{"formula": "FeRh4AuGa2", "sg": "P4/mmm", "xc": "PBEsol", "near-Fermi-level density of states (DOS, window half-width ≈ 0.4 eV) [states/eV per atom]": 0.782, "spin polarisation in the vicinity of the Fermi level [%]": 4.57, "maximum site-projected spin moment [Bohr magnetons]": 3.110}
{"formula": "MgNi2Si2 (100)", "sg": "I4/mmm", "case": "5.7 Å film", "xc": "r²SCAN", "surface energy [J m-2]": 1.5}
{"formula": "NbCo (001)", "sg": "Pnma", "case": "5.0 Å film", "xc": "GAM", "remark": "doubtful: it includes the strain energy of another functional's geometry", "surface energy [J m-2]": 2.7}
{"formula": "A15 Cr3Rh", "case": "Ni substitutional on Cr, 1 in 24", "xc": "vdW-DF-cx", "near-Fermi-level density of states (DOS, window half-width ≈ 0.4 eV) [states/eV per atom]": 1.321}
{"formula": "Ti2Pd3Ag", "sg": "P4/mmm", "xc": "MACE-MPA-0 (machine-learned potential)", "Voigt–Reuss–Hill shear modulus [GPa]": 34.96, "Hill-averaged Young's modulus [GPa]": 95.84, "c11 [GPa]": 161.3, "c12 [GPa]": 87.76, "c13 [GPa]": 113.3, "c33 [GPa]": 167.3}
{"formula": "V2PdAgS4 (11-20)", "sg": "P-3m1", "case": "7.8 Å film", "xc": "r²SCAN", "remark": "doubtful", "average nearest-neighbour interatomic distance [angstrom]": 2.313, "vertical distance between the film's topmost and bottommost nuclei [angstrom]": 6.749, "shortest nearest-neighbor distance [angstrom]": 2.269}
{"formula": "CrPt2Ni", "sg": "P4/mmm", "case": "W substituting for Cr, 25% W", "xc": "v2-sregTM", "near-Fermi-level density of states (DOS, window half-width ≈ 0.4 eV) [states/eV per atom]": 0.943, "spin polarisation in the vicinity of the Fermi level [%]": 40.37, "net spin magnetic moment per cell [Bohr magnetons]": 10.2, "maximum site-projected spin moment [Bohr magnetons]": 3.007}
{"formula": "Tl4Br3At", "sg": "Cmmm", "case": "Cd substituting for Tl (next to 2 At and 4 Br), 1 in 16", "xc": "HISS", "calculated widest gap in the density of states around EF [eV]": 1.429, "calculated occupied-unoccupied gap [eV]": 0.925, "net spin magnetic moment per cell [Bohr magnetons]": 1, "maximum site-projected spin moment [Bohr magnetons]": 0.471}
{"formula": "V4Mo2MnFe", "sg": "Pmm2", "xc": "PBEsol+SOC", "remark": "doubtful: the average over energy may be far from the value at the Fermi level itself, and can even change the other way", "near-Fermi-level density of states (DOS, window half-width ≈ 0.4 eV) [states/eV per atom]": 0.767}
{"formula": "manganese disulfide (MnS2)", "sg": "Pm", "case": "neutral Cu interstitial, 24-atom cell, Mn-rich", "xc": "MACE-MPA-0 (machine-learned potential)", "remark": "doubtful: it includes the strain energy of another functional's geometry", "formation enthalpy [eV]": -0.2}
{"formula": "Cs4Pd2Te3Se", "sg": "Pm", "xc": "HSE06", "average distance from Te to its 2 nearest neighbors [angstrom]": 2.646, "average distance from Se to its 2 nearest neighbors [angstrom]": 2.549}
{"formula": "Ti2MoRu", "sg": "P4/mmm", "case": "neutral Mo antisite on the Ti site, 32-atom cell, from the pure elements", "xc": "r²SCAN+rVV10", "formation enthalpy [eV]": 0.4}
{"formula": "dimanganese boride (Mn2B)", "sg": "Fddd", "case": "(010) slab, 5.3 Å film", "xc": "r²SCAN", "remark": "doubtful: the reference from which the result counts may be unsound", "surface energy [J m-2]": 2.1}
{"formula": "Pt7Au2 (0001)", "sg": "P-31m", "case": "20.6 Å film", "xc": "vdW-DF-C09", "E_vac − EF [eV]": 5.9}
{"formula": "Hf2TiSe2Te4", "case": "neutral Te vacancy (next to 1 Hf and 2 Ti) in a sheet, 27-atom cell", "xc": "v2-sregTM", "E_vac − EF [eV]": 4.8}
{"formula": "Rb2SrSnTe4", "sg": "I-42m", "xc": "SCAN+rVV10", "remark": "doubtful: it includes the strain energy of another functional's geometry", "enthalpy of formation [eV/atom]": -1.0}